Computed values

r2SCAN predicts that Ta3Os in P4/mmm has a power reflection coefficient at 589 nm of 52.37 %, a refractive index at 589 nm of 3.424, an optical constant k at λ = 589 nm of 3.030, a refractive index at 193 nm of 1.850 and an optical constant k at λ = 193 nm of 3.155.
PBEsol gives a neutral Te-on-Pd antisite defect in Pd<sub>3</sub>Te<sub>8</sub> in R-3 (Pd-rich environment, 33 atoms per supercell) an E<sub>form</sub> of 2.4 eV.